cubic barium silicide, Ti_Ba, 1 in 8
functional: SOGGA11
remark: doubtful: it includes the strain energy of another functional's geometry
energy of substitution: 2.34 eV

CoNi2Cu2Al5 (space group P4mm), Pb substituting for Al (next to 6 Al, 4 Co and 4 Cu), 1 in 20
functional: DFT (r2SCAN)
lattice parameter a: 2.913 Å
c-axis length: 14.67 Å
mean dopant–neighbour distance over the 14 closest atoms: 2.795 Å
ΔV_atom/V_atom: 2.499 %

Ir2In3, (0001) film, about 11 Å thick
functional: rev-vdW-DF2
density of states N(E) averaged over approximately EF ± 0.2 eV: 0.546 states/eV per atom

HfIrIn (space group P-62m, No. 189), (10-10) slab, 22.1 Å film
functional: vdW-DF3-opt1
density of states N(E) averaged over approximately EF ± 0.2 eV: 0.535 states/eV per atom

In3Au3PdSn2 (space group P3m1, No. 156), As_Sn (10-fold site), 1 in 8
functional: DFT (r2SCAN)
lattice parameter a: 4.528 Å
c-axis length: 11.78 Å
mean dopant–neighbour distance over the 10 closest atoms: 3.113 Å
ΔV_atom/V_atom: -0.588 %

Bi2InS4I (space group C2/m, No. 12), (010) slab, 3.9 Å film
functional: hybrid DFT (HSE06)
electron affinity χ: 3.94 eV

FePd3Cu (space group Cmcm, No. 63), (001) slab, 7.7 Å film
functional: hybrid DFT (HSE06)
calculated band-gap energy: 0.00 eV

Ba2Au2SnAs (space group P-6m2, No. 187), Ga_As, 1 in 4
functional: r2SCAN+SOC
density of states N(E) averaged over approximately EF ± 0.4 eV: 0.548 states/eV per atom

RhHg2 (space group P4/mmm), Cd substituting for Hg, 1 in 16
functional: TM
remark: doubtful: it includes the strain energy of another functional's geometry
energy of substitution: -0.14 eV

ZnO (space group P3m1), Al substituting for Zn (site 6 of 6), 1 in 18
functional: r2SCAN+SOC
energy of substitution: -2.74 eV

SrCO3 (space group Imm2), neutral O vacancy (3-fold site), 30-atom cell, from the pure elements
functional: SevenNet-l3i5 (machine-learned potential)
energy of formation: 4.41 eV

Ba8RhPtAg2 (space group P2/m, No. 10), neutral Rh_i, 24-atom cell
functional: DFT (r2SCAN)
largest displacement of a host atom: 0.307 Å

Sn4Ge3Si5 (space group Pm, No. 6)
functional: DFT (r2SCAN)
remark: doubtful: the k-mesh, or the interpolation on it, may be too coarse
lattice parameter a: 7.235 Å

RbLiBr2 (space group Immm, No. 71), (100) slab, 8.5 Å film
functional: DFT (r2SCAN)
electron affinity χ: 1.56 eV

Cs2TeO2F4 (space group C2/m, No. 12), (010) slab, 9.4 Å film
functional: hybrid DFT (HSE06)
calculated band-gap energy: 5.05 eV

Sr2CdO3 (space group P-3m1, No. 164), (10-10) slab, 12.3 Å film
functional: DFT (r2SCAN)
electron affinity χ: 2.15 eV